Formula; Case; Method; Remark; Result
a-SiO₂ (4.1 OH/nm²); "reaction [C4H9O3P]H* + MoF6 → [C4H9O3P]MoF5* + HF at a full inhibitor layer of butylphosphonic acid (bound by BuPO3H2 + OH* → PC4H10O3* + H2O; 3.4 per nm²), less one molecule per cell,, 10 Pa gas pressure, 1.45 nm² cell"; transition-state theory on HSE06-D3(BJ)//r²SCAN+rVV10; "not checked against measurements; a higher saddle may lie on the way; from a constrained structure, not a true saddle; one patch of a glass that a learned potential made; the products lie above the transition state; the separated products may be too high; the slab has a lower form; the top may be a constrained point on the way into the layer; with estimated vibrations"; "log10 of the net rate per site in s⁻¹, ignoring competing reactions (250 °C) -1.1; log10 of the net rate per site in s⁻¹, ignoring competing reactions (400 °C) -1.1; log10 of the net rate per site in s⁻¹, ignoring competing reactions (550 °C) -1.0"
non-crystalline Si₃N₄ with 4.3 surface NH₂ and 4.3 surface NH per square nanometer; "reaction N-H* + HfCl4 → N-HfCl3* + HCl at a full inhibitor layer of CF3COOH (bound by CF3COOH + NH2* → C2O2F3* + NH3; 3.4 per nm²), 10 Pa gas pressure, 1.16 nm² cell"; transition-state theory on HSE06-D3(BJ)//r²SCAN+rVV10; "not checked against measurements; from a constrained structure, not a true saddle; its edge-sharing tetrahedra may be unusually reactive; one patch of a glass that a learned potential made; the slab has a lower form; with estimated vibrations"; "log10 of the net rate per site in s⁻¹, ignoring competing reactions (150 °C) -6.1; log10 of the net rate per site in s⁻¹, ignoring competing reactions (250 °C) -5.3; log10 of the net rate per site in s⁻¹, ignoring competing reactions (350 °C) -4.8"